Simulation summary

Calculations on gaseous GaMe2(NH3) (name: amminedimethylgallium) with binary-encounter-Bethe (BEB) theory on G0W0 levels//ωB97X-D3(BJ) (remark: not checked against measurements) yield a total electron impact ionisation cross-section at 8 eV of 0.495 Å², a total electron impact ionisation cross-section at 10 eV of 1.08 Å², a total electron impact ionisation cross-section at 12 eV of 1.83 Å², a total electron impact ionisation cross-section at 15 eV of 3.46 Å², a total electron impact ionisation cross-section at 20 eV of 6.43 Å² and a total electron impact ionisation cross-section at 30 eV of 10.5 Å².

Calculations on gaseous AsMe2(NEtMe)⁺ (doublet, cation of: (ethylmethylamino)dimethylarsine) with ωB97X-D3(BJ) yield a charge on the As atom from Hirshfeld population analysis (HPA) of 0.42 e, a Hirshfeld charge on each CH3 ligand of 0.10 e, a Hirshfeld charge of the ethylmethylamido group of 0.38 e, a Hirshfeld atomic spin population of arsenic of 0.31, a Hirshfeld spin on each CH₃ ligand of 0.06 and a Hirshfeld spin population on the NEtMe ligand of 0.56.

With TASK, we obtain for a missing Ga atom near the Al₂O₃/Ga-terminated GaAs(001) interface (d = 3.2 Å from interface 1 on the GaAs side, upper GaAs (001) face with cation termination contacting Al₂O₃, 4×As coordination) (remark: one site in one model; includes a wider rearrangement of the stack; the defect moves or rebonds away from this site; not converged with the cell's size; the same calculation in HSE06 missed its lab check) a U_eff = E(q+1) + E(q−1) − 2E(q) at q = +2 of -0.41 eV, a U_eff = E(q+1) + E(q−1) − 2E(q) at q = +1 of 1.33 eV and a U_eff = E(q+1) + E(q−1) − 2E(q) at q = 0 of -0.53 eV.

Calculations on the reaction Ru(EtCp)(dmpd)* → Ru(CH3C(CH)CHC(CH2)CH3)(EtCp)* + H* on Ru(10-15) precovered with 11.8 H per nm² (1.69 nm² cell, dmpd: 2,4-dimethylpentadienyl) with harmonic transition-state theory on optB88-vdW//rev-vdW-DF2 (remark: the same calculation in rev-vdW-DF2 missed its lab check on clean surfaces' barriers; may be too fast, as any rise to the separated fragments isn't counted) yield a log10 of the forward rate constant in s⁻¹ at 200 °C of 10.8, a log10 of the forward rate constant in s⁻¹ at 300 °C of 11.3, a log10 of the forward rate constant in s⁻¹ at 400 °C of 11.7 and a log10 γ (reaction probability per gas-phase collision with the surface, no blocking by the layer, 300 °C) of 0.0.

Calculations on a surface O atom (bonded to H and Si, and to Sn of the adsorbate; donating an H bond to O; level with the adsorbate-free surface's top heavy atom) beside intact adsorbed SnCl4 on Si(100)-(2×1) slab with one OH at the same end of every dimer in a row and one H at the opposite end (adsorbate coverage of 0.85 per nm²) with HSE06 ΔSCF on r2SCAN+rVV10 geometries (remark: its lab check passed, but had no case like this; the surface is metastable, as it has a lower form; at best metastable, as a reacted form is lower) yield a BE(O 1s) relative to E_vac of the surface prior to adsorption (single-line experimental calibration) of 537.18 eV.

With r2SCAN ΔSCF, we obtain for C on Ge's site next to In on Ge's site in diamond-cubic Ge in Fd-3m (at the measured lattice, charge -1, atom: Ge with 1 C at 2.05 Å and 3 Ge at 2.48 to 2.51 Å, 2.1 Å from the defect) (remark: such values missed their lab check; one k-point can split like atoms by about 0.3 eV) a binding-energy shift of the Ge 2p photoemission peak from its position in the defect-free material of 0.11 eV, a Ge 2p initial-state CLS vs. defect-free bulk of 0.03 eV and a final-state relaxation contribution to the Ge 2p BE shift from the perfect-lattice value of 0.08 eV.

With r2SCAN with half a core hole, we obtain for an O atom (neighbours Zn at 1.93 Å (which has 5 O), Zn at 1.97 Å (4 O), Zn at 1.98 Å (4 O), Zn at 1.98 Å (4 O)) in indium zinc oxide (amorphous, 1 In per 2 Zn) (sample 3, generated by quenching, no defect introduced, smeared by 1 eV, energy axis anchored to the peak position measured for ZnO) (remark: such values missed their lab check; a learned potential made the glass) an oxygen K-edge XAS onset (0.25 Mb cross-section threshold) of 531.92 eV, a center of gravity of the O K-edge absorption from 528 to 548 eV of 539.37 eV, an oxygen K-edge absorption peak energy (1st of 4 peaks) of 537.0 eV, an energy of the 2nd of 4 peaks in the O K-edge XANES of 542.2 eV, an O K-edge XANES peak position (peak 3 of 4) of 544.1 eV and a photon energy of the 4th of 4 absorption maxima at the oxygen K edge of 546.2 eV.

With optB86b-vdW on r2SCAN geometries, we obtain for substitutional beryllium on the titanium site in Ti₂AlN in P6₃/mmc (remark: not checked against measurements) a solution energy of Be relative to bulk Be and bulk Ti of 2.62 eV.

Calculations on the band of the O-H stretch of hydrogen-bonded OH bonded to Ga and In (one mode per cell) at the reacting site before the step O-H* + WF6 → O-WF5* + HF on amorphous InGaZnO4 with 6.9 OH per nm² (1.2 nm² cell) with r2SCAN+rVV10 (remark: such values missed their lab check in r2SCAN+rVV10; one small patch, and a learned potential made the glass; rough for a hydrogen-bonded group) yield a ν_anh (Morse estimate) of 3111 1/cm.

With optB88-vdW//rev-vdW-DF2, we obtain for the reaction AlH(CH3)2* → AlH(CH3)* + CH3* on Al-terminated γ-TiAl(110) precovered with 10.2 CH3 per nm² (A = 1.37 nm²) (remark: the same calculation in rev-vdW-DF2 missed its lab check on clean surfaces' barriers; the surface itself rearranges; an adsorbed state may be short-lived; it may split as it lands; the layer has a lower arrangement that the search missed; the layer rearranges into a higher form than its reference, and a lower one may exist; may include a further rebuilding of the surface) an energy barrier for the surface reaction from the adsorbed initial state of 3.09 eV.

Calculations on the reaction O-Ta(NtBu)(NEt2)2* + H2O → O-Ta(NtBu)(NEt2)(OH)* + HNEt2 (co-reactant's ligand exchange; following O-H* + Ta(NtBu)(NEt2)3 → O-Ta(NtBu)(NEt2)2* + HNEt2; the grafted Ta is bonded to one O and two OH of the surface) on hydroxylated α-Al2O3(0001), with 15.3 bridging OH per nm² (1.37 nm² cell) with rev-vdW-DF2//r2SCAN+rVV10 (remark: not checked against measurements; includes a rearrangement of the surface) yield an adsorption energy E_ads of the reactant (negative = exothermic) of -0.72 eV.

Calculations on a Si vacancy near the nitrided SiO₂/4H-SiC interfaces on both polar faces (5.8 Å into the 4H-SiC from interface 1, the Si face, (0001), of 4H-SiC against nitrided SiO2, at a site bonded to 4 C) with HSE06 (remark: one site in one model; this method missed its lab check) yield an isotropic C1̄3 hyperfine parameter of the atom with the largest spin population, charge -1 of 124.9 MHz.

With LDA, we obtain for perovskite CaTiO₃ with 1 In and 1 Nb both substituting for Ti per 8 formula units (most favorable arrangement found, cell and ions relaxed, space group P1, pseudo-cubic axes with a ≤ b ≤ c, monodomain fixed-strain response at 0 K) (remark: the same calculation in r2SCAN+rVV10 missed its lab check; the cell is polar, so this may be a frozen ferroelectric's response; r2SCAN+rVV10 overestimates undoped CaTiO3's permittivity) an isotropic average of the static dielectric tensor of 162, a static dielectric constant ε_0 in the a direction of 164, a static dielectric constant along b of 225 and an ε_c(0) of 96.4.

Calculations on Pt on Zr's site in monoclinic ZrO2 in P21/c (net spin 2 μB at charge +2 and 1 μB at charge +1) with HSE06 (remark: the same atoms are lower as another defect; such values missed their lab check) yield an accepting-mode phonon energy ħΩ for charge state +2, along the +2/+1 configuration coordinate of 38 meV, an E_rel (q = +1, from the q = +2 geometry) of 0.82 eV, an electron–phonon coupling strength (Huang–Rhys factor) in charge state +1, from the geometry of charge state +2 of 18, an accepting-mode phonon energy ħΩ for charge state +1, along the +2/+1 configuration coordinate of 38 meV and a PL FWHM (0 K, electron capture, initial charge +2) of 0.51 eV.

Calculations on a Hf atom (bonded to 4 O, and to 2 O of the surface) of intact adsorbed Hf(OiPr)4 on hydroxylated monoclinic HfO₂(1̄11) surface (2.3 terminal OH/nm², 2.3 bridging OH/nm²) (adsorbate coverage of 0.57 per nm²) with PBEsol ΔSCF on r2SCAN+rVV10 geometries (remark: its lab check passed, but had no case like this; its calibration, in a metal, may not carry over; less sure for a transition metal in a compound) yield a BE(Hf 4f7/2) relative to E_vac of the surface prior to adsorption (single-line experimental calibration) of 20.74 eV.

With rev-vdW-DF2, we obtain for an ordered monolayer of the thiol C18H38S (R-SH → RS* + ½ H2, R = octadecyl) on bare WC(0001), ending in W (coverage 4.55 molecules nm⁻², 1 per surface cell) (remark: not checked against measurements) a SAM formation energy per molecule vs the unfunctionalized surface and gas-phase precursor (negative if exothermic) of -3.98 eV, a monolayer formation energy per unit area from the uncoated surface and the gas (negative if favourable) of -18.1 eV/nm² and a WF of the uncoated surface of 5.14 eV.